Computed values

HSE06 on r2SCAN geometries run on amorphous-phase InGaZnO4, O atom (neighbours Ga at 1.87 Å (which has 4 O), Ga at 1.93 Å (5 O), In at 2.09 Å (5 O); 2.91 Å from the defect) at an O vacancy holding one H (charge +1; as H on metal; the missing O was bonded to 2 In and 1 Ga; nearest metals Ga at 1.8 Å, In at 2.2 Å, In at 3.0 Å, Ga at 3.7 Å and Ga at 3.7 Å) (remark: such values missed their lab check; a learned potential made the glass) finished: ¹⁷O QCC (C_Q) = 4.59 MHz, η (EFG) = 0.21